First-principles data

In-Ga-Zn oxide (amorphous, 3:1:2 metal atomic ratio), O atom (of a hydroxyl; neighbours In at 2.14 Å (which has 6 O), In at 2.19 Å (6 O); H at 0.979 Å; 0.98 Å from the defect) at interstitial H (charge -1; as a hydroxyl; nearest metals Zn at 2.2 Å, In at 2.4 Å, In at 2.6 Å, In at 2.7 Å and Ga at 3.0 Å) | LAK ΔSCF on r2SCAN geometries (remark: a learned potential made the glass; metals trap two of the electrons, and in HSE06 such forms are almost never as stable as charge +1; without the cell's charged background, about 0.2 eV higher per unit of positive charge) | core-level O 1s binding-energy shift (relative to its element's mean in the defect-free film): 0.59 eV
otherwise H-covered Si(001) with a (2×1) reconstruction, reaction H2O(g) → OH* + H* (dissociative adsorption; OH goes to the Si atom and H to the Ge atom) at the two atoms of one dimer (bare Si and bare Ge), 2.36 nm² cell | transition-state theory on r2SCAN+rVV10 (remark: this method missed its lab check on barriers) | log10 of the rate of crossing the barrier in s⁻¹ (from the gas at 1 Torr, per free site, 800 °C): 4.7 | log10 of the rate of crossing the barrier in s⁻¹ (from the gas at 1 Torr, per free site, 1000 °C): 4.4 | log10 of the rate constant of crossing the barrier in s⁻¹ (from the adsorbed state, 400 °C): 10.9 | log10 of the rate constant of crossing the barrier in s⁻¹ (from the adsorbed state, 600 °C): 11.2 | log10 of the rate constant of crossing the barrier in s⁻¹ (from the adsorbed state, 800 °C): 11.5 | log10 of the rate constant of crossing the barrier in s⁻¹ (from the adsorbed state, 1000 °C): 11.6
gas-phase dissociative electron attachment e⁻ + LaCl3(OMe2) → LaCl2(OMe2) + Cl⁻ | r2SCAN-D4//ωB97X-D3(BJ) (remark: not checked against measurements) | thermochemical threshold energy at 0 K: 1.93 eV
cleavage of the W(CO)(NO)–CO bond in gas-phase W(CO)2(NO) | r2SCAN-D4//ωB97X-D3(BJ) (remark: not checked against measurements) | bond dissociation energy at 0 K: 2.29 eV
wz-CoO(0001) with 5.7 bridging OH nm⁻², as a model of the native oxide on cobalt, reaction MoF6 → MoF5* + F*, 1.40 nm² cell, gas at 10 Pa | transition-state theory on HSE06-D3(BJ)//r2SCAN+rVV10 (remark: r2SCAN+rVV10 missed its lab check on sticking probabilities; a higher saddle may lie on the way; a lower path may exist; a structure isn't fully relaxed; its electronic state is in doubt; other bonds change too; the saddle may be that of another motion) | log10 of the reverse rate constant in s⁻¹ (250 °C): 9.1
4H-silicon carbide (space group #186), S incorporated on the Si sublattice (S_Si), on the quasi-cubic site of Si, net spin 0 μB at charge +2 and 1 μB at charge +1 | r2SCAN (remark: the same atoms are lower as another defect; the carrier changes its orbital on the way; such barriers missed their lab check, and real ones can be far lower) | classical capture barrier from the configuration-coordinate curves (hole capture at charge +1): 0.08 eV
gas-phase dissociation IrMe3 → IrMe2 + CH3 | B2GP-PLYP-D3(BJ)//ωB97X-D3(BJ) (remark: not checked against measurements) | bond dissociation energy at 0 K: 2.71 eV
a-GaZnO (Ga:Zn = 1:2), O atom (bonded to 2 Ga and 2 Zn; 2.68 Å from the defect) at interstitial H (charge -1; as H on metal; nearest metals Zn at 1.6 Å, Zn at 1.8 Å, Ga at 2.8 Å, Ga at 2.9 Å and Ga at 3.1 Å) | HSE06 on r2SCAN geometries (remark: such values missed their lab check; a learned potential made the glass; usually not the lowest form at this charge) | quadrupole coupling C_Q of ¹⁷O: 2.71 MHz
aluminum on the zinc site with added hydrogen near the interface of a-Al2O3 on a-InGaZn4O7, 0.1 Å into the amorphous InGaZn4O7 from interface 1 | r2SCAN (remark: one site in one model; one charge is only metastable; the glass itself may hold the carrier; the passivant doesn't stay bonded at the defect; its depth differs with its charge; the same calculation in HSE06 missed its lab check) | transition level above valence band of amorphous InGaZn4O7 (+2/0): 2.31 eV
the gas-phase dissociation WO2Cl⁻ → WO2⁻ + Cl | ωB97M-V//ωB97X-D3(BJ) (remark: not checked against measurements) | dissociation energy at 0 K: 5.29 eV
the gas-phase reaction Si(nPr)Cl3 + NH3 → Si(nPr)Cl2(NH2) + HCl | r2SCAN-D4//PBE0-D3(BJ) (remark: not checked against measurements; the barrier from the reactants' complex may be much higher) | activation enthalpy at 298 K (one step, from separated reactants): 47.5 kJ/mol
Si2* on Si-terminated Mo3Si(110) | RPBE//rev-vdW-DF2 (remark: the same calculation in rev-vdW-DF2 missed its lab check) | formation energy (against SiH4(g) and H2(g)): -0.64 eV